Computed values

Calculations on MoO2Cl2 adsorbed on a full inhibitor layer of bis(dimethylamino)dimethylsilane (bound by SiMe2(NMe2)2 + H* → SiC4H12N* + C2H7N; 1.7 per nm²) on amorphous HfO2 film surface with an areal OH density of 6.7/nm² (1.19 nm² supercell, gas pressure 10 Pa) with transition-state theory on optB88-vdW//r²SCAN+rVV10 (remark: not checked against measurements; one patch of a glass that a learned potential made; with estimated vibrations) yield a log10 of the equilibrium fractional coverage by the intact molecule at 400 °C, ignoring reactions of -1.9.
With transition-state theory on optB88-vdW//r²SCAN+rVV10, we obtain for the reaction Ru(CO)3(dmbd·H)* + H2 → RuH(CO)3(dmbd·H)* + H* (with that H on an atom that held the fragment) on TiN(111), with a full layer of O in the places of the next N, and H on one O in three, carrying the product of O-H* + Ru(dmbd)(CO)3 → O-Ru(CO)3(dmbd·H)* (0.93 nm² cell, gas at 10 Pa) (remark: not checked against measurements; includes a rearrangement of the surface; the product can fall back, so it assumes a further step that takes 1 s; with estimated vibrations) a base-10 logarithm of the per-site net rate in s⁻¹ at 150 °C, assuming no competing reactions of -7.9, a base-10 logarithm of the per-site net rate in s⁻¹ at 250 °C, assuming no competing reactions of -8.4, a base-10 logarithm of the per-site net rate in s⁻¹ at 350 °C, assuming no competing reactions of -8.7 and a base-10 logarithm of the per-site net rate in s⁻¹ at 450 °C, assuming no competing reactions of -9.0.